V_Si near the fully strained Si0.5Ge0.5/Si(001) heterointerface (2.0 Å into Si from interface 1, 4-fold Si-coordinated site) was studied in TASK (remark: one site in one model; a nearby site is lower; a lower state of another sort isn't counted; the same calculation in HSE06 missed its lab check), where its disproportionation energy U_eff for 2 D^q → D^(q+1) + D^(q−1), q = +1 equals 0.08 eV, its disproportionation energy U_eff for 2 D^q → D^(q+1) + D^(q−1), q = 0 equals 0.60 eV and its disproportionation energy U_eff for 2 D^q → D^(q+1) + D^(q−1), q = -1 equals -0.10 eV.
N on O's site in amorphous In-Ga-Zn oxide (In:Ga:Zn = 3:1:1) (at an O site originally bonded to Ga at 1.87 Å, In at 2.18 Å, In at 2.25 Å, In at 2.30 Å) was studied in DD-PBE0 (remark: a learned potential made the glass; not checked against measurements, and a related check on crystals missed; a single hole may be bound too weakly; one site in one model), where its effective electron–electron correlation energy U equals -0.11 eV.
Within HISS, a Si dangling bond (backed by three Si, a centre of the Pb family) near the interface of SiO2/Si(111) (1.1 Å deep in Si, measured from interface 1) (remark: one site in one model; the same calculation in HSE06 failed its lab check) is found to have a disproportionation energy U_eff for 2 D^q → D^(q+1) + D^(q−1), q = 0 of 1.16 eV.
Within DD-PBE0, an interstitial O2 molecule in amorphous InGaZnO4 (at a site beside a void where it rests at charge 0 as a triplet O2 molecule, with O bonded to In at 2.62 Å, and O bonded to no metal) (remark: a learned potential made the glass; not checked against measurements, and a related check on crystals missed; one site in one model; includes a lasting rearrangement of the glass) is found to have an effective electron–electron correlation energy U of -0.05 eV.